Simulation summary

rev-vdW-DF2 run on Co_3/Ge(100)-p(2×2), clean, asymmetric dimers, putative ground state, reactive adsorption included (remark: the same calculation in r2SCAN+rVV10 missed its lab check; an atom lies within the surface; it reacts with the surface, and a lower structure may well be missing) finished: ΔE per atom relative to bulk metal = 0.25 eV